DFT (r2SCAN) run on RhMg₂Si [P6₃/mmc] finished: permittivity at 633 nm (ε1) = 2.3, permittivity at 633 nm (ε2) = 14
DFT (r2SCAN) run on La2Au2Zn15 [R-3m] finished: permittivity at 633 nm (ε1) = -8.0, permittivity at 633 nm (ε2) = 27
DFT (r2SCAN) run on In₃Mg₂Sr [Cmcm] finished: permittivity at 633 nm (ε1) = -14, permittivity at 633 nm (ε2) = 30
DFT (r2SCAN) run on InRuSc₂C [P4/mmm] finished: permittivity at 633 nm (ε1) = -0.27, permittivity at 633 nm (ε2) = 18
DFT (r2SCAN) run on Al₂AgPd [Fm3̄m] finished: permittivity at 633 nm (ε1) = 0.18, permittivity at 633 nm (ε2) = 21
DFT (r2SCAN) run on Pd₂Ta₅ [I4/mmm] finished: permittivity at 633 nm (ε1) = 4.2, permittivity at 633 nm (ε2) = 17
DFT (r2SCAN) run on ZnCu₄Zr₅ [P4/mmm] finished: permittivity at 633 nm (ε1) = -2.2, permittivity at 633 nm (ε2) = 17
DFT (r2SCAN) run on Ni₂CrMo [I4/mmm] finished: permittivity at 633 nm (ε1) = -1.5, permittivity at 633 nm (ε2) = 42